[RPBE on rescaled r²SCAN geometries] Nb2N (P-31m), interstitial carbon, kick-out configuration with C on the N site, in equilibrium with 1 bar CH4 and 1 bar H2, provided no compound precipitates (remark: not checked against measurements; the lowest interstitial has a host atom off its site, which may take a high barrier to reach; in the undisturbed crystal it would dissolve less, bind to vacancies more strongly and perhaps move faster; beyond the dilute limit, so only a formal value): base-10 logarithm of the solid solubility of carbon at 400 °C in atoms per matrix atom = 0.7, base-10 logarithm of the solid solubility of carbon at 800 °C in atoms per matrix atom = 2.7